According to HSE06+D3, trigonal ordered Ga0.625Al0.375Te0.125Se0.875 [P3m1, no. 156] (under 1.5 GPa pressure) has a change in volume of -5.867 %.
At the HSE03 level, monoclinic HfTi2PdNi3As4 [Pm, no. 6] shows a volume of 15 Å³ per atom.
According to vdW-DF2, monoclinic Zn2LaAuTe4 [P2/m, no. 10] (under 1 GPa pressure) has a density of states within about 0.2 eV of the Fermi level of 0.199 states/eV per atom.
According to r²SCAN, trigonal ordered SnS0.5Se1.25Te0.25 [P3m1, no. 156] has a reflectance at 589 nm of 32.25 %, a refractive index at 589 nm of 3.441, an extinction coefficient at 589 nm of 0.772, a refractive index at 193 nm of 1.770 and an extinction coefficient at 193 nm of 2.528.
At the PET-OMat-S (machine-learned potential) level, In4PSb3 [I222] shows a volume of 27 Å³ per atom.
According to WC, CoRu2Pd [P4/mmm] has an orbital moment of the most magnetic element of 0.038 μB.
At the r²SCAN level, In2Ga2NAs3 [P3m1] shows a lattice constant a of 3.974 Å, a lattice constant c of 13.22 Å, a density of 5.580 g/cm³ and a mean distance to the nearest neighbour of 2.370 Å.
At the PBEsol level, A15 Nb3Al shows a density of states within about 0.2 eV of the Fermi level of 1.525 states/eV per atom.
According to PBEsol, Co4NiAl3 [P4mm] (+3.38% shear strain between [001] and [100]) has a mean distance to the nearest neighbour of 2.372 Å, a shortest distance from Ni to its first shell of neighbours of 2.349 Å and a longest distance from Ni to its first shell of neighbours of 2.548 Å.
At the r²SCAN level, hexagonal Ba2SrI6 [P-62m, no. 189] shows an elastic constant C33 of 33.10 GPa, an elastic constant C44 of 14.80 GPa, a Poisson's ratio (Hill average) of 0.312, a longitudinal speed of sound in a polycrystal of 2.799 km/s, a transverse speed of sound in a polycrystal of 1.463 km/s and an elastic Debye temperature of 141.3 K.
At the PBEsol+D3(BJ) level, Cu2C2N2TeSe [P3m1] shows an electron effective mass of 0.41 electron masses.
According to PBEsol, monoclinic GaAlO3 [P2/m, no. 10] has a volume of 14 Å³ per atom.
According to PBEsol, Zr2S [P63/mmc] has a density of states within about 0.2 eV of the Fermi level of 0.435 states/eV per atom.
According to MACE-MPA-0 (machine-learned potential), monoclinic Fe2Co2Al7 [C2/m, no. 12] has a formation energy of -0.4 eV per atom.
According to SCAN, orthorhombic ordered Ga0.75Al0.25P0.25As0.75 [Pmm2, no. 25] (+3% [100] uniaxial strain) has a volume of 23 Å³ per atom.
At the AM05 level, orthorhombic RuAl2 [Cmcm, no. 63] shows a formation energy of -0.6 eV per atom.